clean Mo(110) surface, surface Mo atom (bonded to 10 Mo, and to 2 N and Mo of the adsorbate; 0.2 Å above the adsorbate-free surface's top heavy atom) beside reacted Mo(NtBu)2(NMe2)2 (split into C10H24MoN3 (on Mo) and C2H6N (on Mo)), 0.65 nm⁻² coverage by RPBE ΔSCF on r²SCAN+rVV10 geometries (remark: its lab check passed, but had no case like this; other products may be lower) => Fermi-referenced Mo 3d5/2 XPS binding energy calibrated to a single measured peak 227.90 eV, Mo 3d5/2 BE shift from the substrate signal 0.01 eV